Calculated properties

Task: estimate the GGA-PBEsol result for tetragonal Li₃InMn₄Sn₄ in #107.
Answer: average volume per atom 18.2 Å³/atom

Task: estimate the GGA-PBEsol result for tetragonal Ta₃Tl in #123 (at 3 GPa).
Answer: average volume per atom 18.3 Å³/atom

Q: What does DFT-LDA give for rhombohedral TlAsTe₂ in #160?
A: The average volume per atom is 29.2 Å³/atom.

Q: What does AM05 give for trigonal SrMoF₆ in #149 (+1.6% biaxial strain in the (11-20) plane)?
A: The average volume per atom is 16.4 Å³/atom.

Q: What does DFT-LDA give for Rb2Na2SeTe in P4mm?
A: The average volume per atom is 31.6 Å³/atom.

Q: What does GGA-PBEsol give for trigonal Ta₃MoGe₂C₂ in #156?
A: The average volume per atom is 13.7 Å³/atom.

Task: estimate the CAM-B3LYP result for tetragonal Mg₂SnSiAs₄ in #82.
Answer: average volume per atom 25.4 Å³/atom

Q: What does HISS give for RaS2 in C2/c (-1.6% biaxial strain in the (001) plane)?
A: The average volume per atom is 31.2 Å³/atom.